Computed values

N-covered W(110) at a coverage of 3.5 N atoms/nm², starting from the clean surface, removal of one surface atom as W(g), A = 0.85 nm² per surface cell by rev-vdW-DF2//r²SCAN+rVV10 (remark: not checked against measurements; an upper bound) -> removal energy at the easiest site found, with any ligands taken from the surface 9.75 eV
InGaZnO4 (P2/m, #10), cobalt atom occupying a gallium lattice site, row-ordered Ga/Zn, charge state -1, S = 3/2, approximate Cs symmetry by HSE06 -> sum of Co atomic spin populations 2.74 electrons, sum of Ga atomic spin populations 0.01 electrons, sum of In atomic spin populations 0.00 electrons, sum of O atomic spin populations 0.24 electrons, sum of Zn atomic spin populations 0.01 electrons
amorphous 5:1:6 indium-gallium-zinc oxide, H atom (neighbours Ga at 1.57 Å (which has 3 O), Zn at 1.72 Å (3 O); nearest O at 2.48 and 2.59 Å) at an O vacancy with one H 3.2 Å away (charge -1; as H on metal; the missing O was bonded to 1 In, 1 Ga and 1 Zn; the metals nearest to the vacant site are In at 1.7 Å, In at 2.0 Å, In at 2.3 Å, Zn at 2.3 Å and Zn at 3.7 Å) by HSE06 on r²SCAN geometries (remark: such values missed their lab check, which had only other elements; a learned potential made the glass; the structure isn't a minimum in HSE06; metals trap two of the electrons, and in HSE06 such forms are almost never as stable as charge +1) -> ²H quadrupole coupling C_Q (eQV_zz/h) 0.097 MHz, η (EFG) 0.15
a single W adatom on two layers of pseudomorphic Ru on Ir(111) by transition-state theory on PBEsol with r²SCAN+rVV10's prefactor (remark: not checked against measurements; the added element's arrangement is assumed) -> hopping rate per path in the easiest direction at 25 °C 120 s⁻¹, hopping rate per path in the easiest direction at 100 °C 14000 s⁻¹, hopping rate per path in the easiest direction at 250 °C 3.2e+06 s⁻¹, hopping rate per path in the easiest direction at 400 °C 6.5e+07 s⁻¹
amorphous oxide of Ga and Zn in the atomic ratio 1:1, O atom (neighbours Ga at 1.85 Å (which has 4 O), Ga at 1.96 Å (5 O), Zn at 2.03 Å (4 O)), defect-free, melt-quenched sample 4, broadened by 1 eV, energy scale aligned to the experimental peak of ZnO by r²SCAN with half a core hole (remark: such values missed their lab check; a learned potential made the glass) -> oxygen K-edge photoabsorption onset (defined by σ reaching 0.25 Mb) 532.44 eV, E_centroid (O K-edge XAS, 528–548 eV) 538.70 eV, photon energy of the 1st of 2 absorption maxima at the oxygen K edge 537.4 eV, O K-edge NEXAFS peak energy (2nd peak out of 2) 545.9 eV
wurtzite ZnO (P63mc), Cu on Zn's site next to Si on Zn's site, charge +2, spin 1/2, about C1 symmetry, nucleus: Zn with 4 O at 1.96 to 2.00 Å, 3.18 Å from the atom with the most spin by r²SCAN on HSE06 geometries (remark: the isotropic part lacks core polarization) -> a_iso(⁶⁷Zn) 0.28 MHz, axial hyperfine parameter b(⁶⁷Zn) (where A∥ = a + 2b) 1.18 MHz
RP-phase Ba4Zr3O10, (001) film at 0% biaxial strain, space group Cmce, the ideal Ruddlesden-Popper cell's axes a ≤ b, single domain at 0 K and fixed strain by LDA (remark: not checked against measurements; its symmetry isn't settled) -> average static permittivity ⟨εs⟩ 42.0, through-thickness static relative permittivity 28.2, static εr (E ∥ a) 49.0, static dielectric constant along b 49.0, zero-frequency relative permittivity for E ∥ c 28.2
ZrCl4/Ru(10-10), clean surface, molecular adsorption, coverage 1.09 nm⁻² by r²SCAN+rVV10 -> E_def(surface) 0.22 eV, E_def(adsorbate) 3.14 eV, interaction energy between the deformed adsorbate and the deformed surface -8.12 eV, nonlocal vdW term of the adsorption energy -0.86 eV, change in zero-point energy upon adsorption 0.02 eV, harmonic wavenumber of the highest-frequency adsorbate mode 290 cm^-1
β-Ga2O3 (C2/m), Nb on Ga's site, charge +1, spin 1/2, on the Ga site with 6 O at a mean 2.00 Å, about Cs symmetry, nucleus: Ga with 6 O at 1.92 to 2.08 Å, 3.12 Å from the atom with the most spin, mean of 2 alike by DD-PBE0 on HSE06 geometries -> e²qQ/h for ⁶⁹Ga 8.46 MHz, site spin magnetisation (Voronoi-cell integration) 0.012 electrons
decomposition of SiH4* to SiH3* + H* over silicon-terminated CoSi2(111) with preadsorbed chlorine (9.9 atoms/nm²), lateral cell area: 1.12 nm² by harmonic transition-state theory on optB88-vdW//rev-vdW-DF2 (remark: the same calculation in rev-vdW-DF2 missed its lab check on clean surfaces' barriers; the layer has a lower arrangement that the search missed; the surface itself rearranges; the layer rearranges into a higher form than its reference, and a lower one may exist; may include a further rebuilding of the surface) -> log10(reaction probability per collision from the gas) at 300 °C, site blocking by the layer ignored -11.2
theta-Al2O3, hafnium atom occupying an aluminum lattice site next to a hydrogen interstitial defect, charge -1, Cs symmetry, local vibrational mode: the 3rd highest of 3 by RPBE at r²SCAN's lattice -> harmonic vibrational frequency (100-site supercell, single k-point) 1308 cm^-1
ZnS (F-43m), F on S's site at the intrinsic stacking fault on (111), charge +1 by HSE06 on r²SCAN geometries (remark: not checked against measurements) -> dopant segregation energy at the site closest to the fault plane, taken from the side of the polar fault with the lower dopant energy, negative values meaning segregation is favored -0.002 eV, dopant segregation energy at the most favorable site near the fault, taken from the side of the polar fault with the lower dopant energy, negative values meaning segregation is favored -0.019 eV
Cr(CO)5⁺ + PF3⁻ channel in the electron-impact ion-pair dissociation of gas-phase Cr(CO)5(PF3) by r²SCAN-D4//ωB97X-D3(BJ) (remark: not checked against measurements; the double hybrid and the other functionals disagree; a ground state's spin is unsure) -> thermodynamic energy threshold E_thr at 0 K 10.34 eV
gaseous Zn(OH)(Me-amd), name: (N,N'-dimethylacetamidinato)(hydroxo)zinc by binary-encounter-Bethe (BEB) theory on G0W0 levels//ωB97X-D3(BJ) (remark: not checked against measurements) -> Maxwell-averaged electron ionisation rate coefficient ⟨σv⟩ at Te = 2 eV 5.9e-16 m³/s, Maxwell-averaged electron ionisation rate coefficient ⟨σv⟩ at Te = 3 eV 4.1e-15 m³/s, Maxwell-averaged electron ionisation rate coefficient ⟨σv⟩ at Te = 5 eV 2.5e-14 m³/s, Maxwell-averaged electron ionisation rate coefficient ⟨σv⟩ at Te = 10 eV 1.3e-13 m³/s
diffusion of the interstitial H along the Σ7 (321)[-111] symmetric tilt grain boundary in CsCl-type RuAl by RPBE (remark: not checked against measurements) -> barrier height for diffusive migration along [-111] 0.43 eV, barrier height for diffusive migration along [1-45] 0.61 eV, lowest activation energy for migration along the boundary minus that in the bulk 0.24 eV, migration barrier in the easiest direction minus the bulk's, plus the segregation energy -0.17 eV
a free-standing (101) film of 8 cation layers cut from polar orthorhombic (Pca21) HfO2, polar axis c, with 3 × (O added as a peroxide) on each face per 36 Å² cell by r²SCAN on r²SCAN+rVV10 geometries (remark: not checked against measurements; includes the effect of the field from its faces' net charge; the bare film is only metastable) -> energy of the peroxide-bearing film minus that of the bare film and the O2 consumed, per added O 0.282 eV
TiSi2 (Fddd, #70), osmium atom occupying a silicon lattice site, chemical potentials bounded by the elemental phases or spontaneous vacancy formation, competing compounds not considered by optB86b-vdW on r²SCAN geometries (remark: not checked against measurements) -> defect formation energy of dissolved Os, Ti-rich chemical potentials, bulk Os reference 0.74 eV, defect formation energy of dissolved Os, Si-rich chemical potentials, bulk Os reference 1.57 eV
2H-WSe2 (P63/mmc), O on Se's site next to a vacancy of W, 2H polytype, at the measured lattice, charge -2, C1 but nearly Cs symmetry by RPBE (remark: the ground state's spin is unsure) -> ⟨d(O–W)⟩ (defect O, 2 neighbors, 72-site cell, 1 k-point) 1.971 Å
4H-SiC (P63mc) with In on 0.781% of the C sites (3.8×10²⁰ cm⁻³), periodic array of neutral dopants, site beside 4 Si (hexagonal), at the undoped r2SCAN lattice, site symmetry 3m, no spin-orbit coupling by TASK on r²SCAN geometries (remark: not checked against measurements; another form is close in energy, and other methods may prefer it) -> doping-induced shift of the lowest sublevel of the split Ec (minority spin, ↓) -0.083 eV, spectral weight w of the lowest-lying sublevel of the minority-spin conduction-band edge 28 %, shift of the second-lowest minority-spin CBM-derived level upon doping 0.031 eV, minority-spin spectral weight of the second-lowest CBM sublevel 66 %
the reaction CHC* → C2* + H* on Ru/Si-terminated CsCl-type RuSi(110) precovered with 14.4 Si per nm², 0.97 nm² cell by RPBE//rev-vdW-DF2 (remark: not checked against measurements; an adsorbed state may be short-lived; the surface itself rearranges) -> ΔEr (each adsorbed species calculated separately) 0.67 eV
amorphous oxide of In and Ga in the atomic ratio 1:1, O atom (bonded to 2 In and 1 Ga; 2.14 Å from the defect) at interstitial H (charge -1; as a hydroxyl; nearest metals In at 2.4 Å, Ga at 2.6 Å, In at 2.8 Å, Ga at 3.1 Å and Ga at 3.3 Å) by HSE06 on r²SCAN geometries (remark: such values missed their lab check; a learned potential made the glass; metals trap two of the electrons, and in HSE06 such forms are almost never as stable as charge +1) -> C_Q(¹⁷O) 5.08 MHz
one C atom on free-standing graphene with a divacancy rebuilt as three pentagons and three heptagons by HSE06-D3(BJ) on r²SCAN+rVV10 geometries (remark: r2SCAN+rVV10 missed the one such barrier measured; bonds of the sheet break open; may not be converged; only between two bound sites, not for getting free; leaving the opening costs more; changing places with one of the sheet's atoms may be far easier; partly strain, at r2SCAN+rVV10's lattice constant) -> penetration barrier through the sheet from the landing site 0.27 eV
freestanding (110)-oriented rutile TiO2 (P42/mnm) film 6 cation layers thick, 2×1 in-plane supercell, bare slab, 1 Zn replacing Ti plus 1 O vacancy in a 38 Å² cell, dopants in the film's middle layers by r²SCAN+rVV10 (remark: not checked against measurements) -> average bond-vector change from doping in the 1-from-surface cation layer, both-face mean 0.01 Å, average bond-vector change from doping in the 2-from-surface cation layer, both-face mean 0.04 Å, average bond-vector change from doping in the 3-from-surface cation layer, both-face mean 0.29 Å
amorphous In-Ga-Zn oxide (In:Ga:Zn = 1:2:1), nearest metal to an H on metal at an O vacancy holding one H (charge +1) by HSE06 on r²SCAN geometries (remark: such values missed their lab check; a learned potential made the glass; some sites include a lasting rearrangement of the glass) -> mean abs(C_Q) of ⁶⁷Zn for 4 sites with Zn as that atom 21.3 MHz, minimum magnitude of the ⁶⁷Zn quadrupolar coupling constant C_Q over 4 sites where that atom is Zn 13.3 MHz, largest absolute ⁶⁷Zn quadrupole coupling constant C_Q among 4 sites occupied by Zn 34.7 MHz, 1σ spread in the magnitude of C_Q(⁶⁷Zn) across 4 Zn sites 9.3 MHz, gallium-71 quadrupolar coupling magnitude C_Q averaged across 18 sites where the atom is gallium 21.5 MHz, lowest gallium-71 quadrupolar coupling magnitude C_Q across 18 sites where the atom is gallium 4.0 MHz